Simulation summary

Formula; System; Functional; Ga-As distance (bond to the leaving group) [Å]; Ga-Cl distance (new bond) [Å]; Angle between the new bond and the bond to the leaving group [degrees]
first reaction intermediate formed when HCl breaks the Ga-As bond of Ga(OH)2(H2O)-AsH2 (a model cluster for GaAs) in water; "3 further explicit waters, etchant at 1 mol/L, its parts already together, a path on which the metal first binds the new group; at this point: with the bond whole and a new group other than water on the metal"; B3LYP-D4/C-PCM; 2.426; 2.254; 117